When a Zn atom (bonded to 4 O; 3.76 Å from the defect) at an O vacancy holding one H (charge +1; as H on metal; the missing O was bonded to 1 Ga and 3 Zn; nearest metals Zn at 1.8 Å, Zn at 1.9 Å, Zn at 2.6 Å, Ga at 3.0 Å and In at 3.4 Å) in InGaZnO₄ (amorphous) is calculated with r2SCAN (remark: not checked against measurements; a learned potential made the glass; without the cell's charged background, about 0.2 eV higher per unit of positive charge; with the core hole its sign may differ), the initial-state Zn 1s core-level binding energy shift relative to the Zn average in the defect-free film is 0.52 eV and the initial-state contribution to the Zn 1s binding energy shift, referenced to the same atom with no defect present is 0.09 eV.

We ran r2SCAN on a Zn atom (with a share of the trapped electrons; neighbours O at 1.95, 1.97 and 2.10 Å; nearest metal Zn at 2.37 Å; 2.16 Å from the defect) at interstitial H (charge -1; as a hydroxyl; nearest metals Zn at 2.0 Å, Zn at 2.2 Å, Zn at 2.6 Å, In at 2.6 Å and Zn at 2.7 Å) in a-In-Zn-O (cation ratio In:Zn = 1:3) (remark: not checked against measurements; a learned potential made the glass; it may ionize in a larger cell; metals trap two of the electrons, and in HSE06 such forms are almost never as stable as charge +1; without the cell's charged background, about 0.2 eV higher per unit of positive charge; with the core hole its sign may differ) and found that its initial-state Zn 1s core-level binding energy shift relative to the Zn average in the defect-free film is 0.40 eV and its initial-state contribution to the Zn 1s binding energy shift, referenced to the same atom with no defect present is 0.12 eV.

When a Zn atom (bonded to 4 O; to 5 O without the defect; 2.55 Å from the defect) at an O vacancy (charge +2; the missing O was bonded to 3 In and 2 Zn; nearest metals In at 2.5 Å, In at 2.5 Å, Zn at 2.5 Å, In at 2.6 Å and Zn at 2.7 Å) in a-In-Zn-O (cation ratio In:Zn = 1:5) is calculated with r2SCAN (remark: not checked against measurements; a learned potential made the glass; without the cell's charged background, about 0.2 eV higher per unit of positive charge; with the core hole its sign may differ), the initial-state Zn 1s core-level binding energy shift relative to the Zn average in the defect-free film is -0.26 eV and the initial-state contribution to the Zn 1s binding energy shift, referenced to the same atom with no defect present is 0.24 eV.

We ran r2SCAN on a Zn atom (bonded to 4 O; 3.08 Å from the defect) at an O vacancy holding two H (charge 0; as two H on metals; the missing O was bonded to 4 Zn; nearest metals Zn at 1.9 Å, Zn at 2.0 Å, Zn at 2.1 Å, Zn at 2.1 Å and Zn at 3.7 Å) in amorphous phase of In-Ga-Zn-O with 1:1:4 cation stoichiometry (remark: not checked against measurements; a learned potential made the glass; includes a lasting rearrangement of the glass; with the core hole its sign may differ) and found that its initial-state Zn 1s core-level binding energy shift relative to the Zn average in the defect-free film is -0.08 eV and its initial-state contribution to the Zn 1s binding energy shift, referenced to the same atom with no defect present is 0.03 eV.

When a Zn atom (bonded to 4 O; 3.98 Å from the defect) at an O vacancy holding one H (charge -1; as H on metal; the missing O was bonded to 1 In, 1 Ga and 1 Zn; nearest metals Zn at 1.5 Å, Ga at 1.6 Å, In at 2.4 Å, Ga at 3.1 Å and Zn at 3.3 Å) in amorphous phase of In-Ga-Zn-O with 1:3:2 cation stoichiometry is calculated with r2SCAN (remark: not checked against measurements; a learned potential made the glass; the structure isn't a minimum in HSE06; metals trap two of the electrons, and in HSE06 such forms are almost never as stable as charge +1; without the cell's charged background, about 0.2 eV higher per unit of positive charge; with the core hole its sign may differ), the initial-state Zn 1s core-level binding energy shift relative to the Zn average in the defect-free film is -0.15 eV and the initial-state contribution to the Zn 1s binding energy shift, referenced to the same atom with no defect present is 0.14 eV.

When a Zn atom (bonded to 4 O; 3.57 Å from the defect) at an O vacancy (charge 0; the missing O was bonded to 1 Ga and 2 Zn; nearest metals Ga at 1.5 Å, Zn at 1.6 Å, Zn at 2.0 Å, Zn at 3.5 Å and Zn at 3.6 Å) in amorphous phase of In-Ga-Zn-O with 1:1:2 cation stoichiometry is calculated with r2SCAN (remark: not checked against measurements; a learned potential made the glass; with the core hole its sign may differ), the initial-state Zn 1s core-level binding energy shift relative to the Zn average in the defect-free film is 0.20 eV and the initial-state contribution to the Zn 1s binding energy shift, referenced to the same atom with no defect present is -0.04 eV.

We ran r2SCAN on a Zn atom (bonded to 5 O; 3.68 Å from the defect) at an O vacancy (charge +2; the missing O was bonded to 1 In, 1 Ga and 2 Zn; nearest metals Zn at 2.1 Å, Zn at 2.2 Å, In at 2.4 Å, Ga at 2.5 Å and In at 3.0 Å) in amorphous phase of In-Ga-Zn-O with 2:1:3 cation stoichiometry (remark: not checked against measurements; a learned potential made the glass; without the cell's charged background, about 0.2 eV higher per unit of positive charge; with the core hole its sign may differ) and found that its initial-state Zn 1s core-level binding energy shift relative to the Zn average in the defect-free film is -0.17 eV and its initial-state contribution to the Zn 1s binding energy shift, referenced to the same atom with no defect present is -0.02 eV.

We ran r2SCAN on a Zn atom (bonded to 4 O; 2.89 Å from the defect) at an O vacancy holding one H (charge -1; as H on metal; the missing O was bonded to 1 In, 1 Ga and 2 Zn; nearest metals In at 1.4 Å, In at 2.1 Å, In at 2.1 Å, Zn at 3.0 Å and Ga at 3.4 Å) in amorphous phase of In-Ga-Zn-O with 4:2:3 cation stoichiometry (remark: not checked against measurements; a learned potential made the glass; metals trap two of the electrons, and in HSE06 such forms are almost never as stable as charge +1; without the cell's charged background, about 0.2 eV higher per unit of positive charge; with the core hole its sign may differ) and found that its initial-state Zn 1s core-level binding energy shift relative to the Zn average in the defect-free film is 0.11 eV and its initial-state contribution to the Zn 1s binding energy shift, referenced to the same atom with no defect present is -0.24 eV.

When a Zn atom (bonded to 5 O; 3.55 Å from the defect) at an O vacancy (charge 0; the missing O was bonded to 1 In, 2 Ga and 1 Zn; nearest metals Ga at 1.6 Å, Ga at 1.7 Å, Zn at 1.8 Å, In at 2.8 Å and Ga at 3.2 Å) in amorphous In-Ga-Zn oxide (In:Ga:Zn = 1:3:6) is calculated with r2SCAN (remark: not checked against measurements; a learned potential made the glass; with the core hole its sign may differ), the initial-state Zn 1s core-level binding energy shift relative to the Zn average in the defect-free film is -0.48 eV and the initial-state contribution to the Zn 1s binding energy shift, referenced to the same atom with no defect present is -0.06 eV.

When a Zn atom (neighbours O at 1.94, 2.02, 2.02 and 2.03 Å; nearest metal In at 3.08 Å) in amorphous In-Ga-Zn oxide (In:Ga:Zn = 3:2:1) (defect-free, quenched sample 1) is calculated with r2SCAN (remark: not checked against measurements; a learned potential made the glass), the initial-state Zn 1s core-level binding energy shift relative to the Zn average in the defect-free film is 0.05 eV.

When a Zn atom (bonded to 4 O; 2.96 Å from the defect) at interstitial H (charge +1; as a hydroxyl; nearest metals Zn at 2.5 Å, In at 2.5 Å, Ga at 2.6 Å, Zn at 2.7 Å and Zn at 3.0 Å) in amorphous phase of In-Ga-Zn-O with 5:1:6 cation stoichiometry is calculated with r2SCAN (remark: not checked against measurements; a learned potential made the glass; includes a lasting rearrangement of the glass; without the cell's charged background, about 0.2 eV higher per unit of positive charge; with the core hole its sign may differ), the initial-state Zn 1s core-level binding energy shift relative to the Zn average in the defect-free film is -0.22 eV and the initial-state contribution to the Zn 1s binding energy shift, referenced to the same atom with no defect present is -0.16 eV.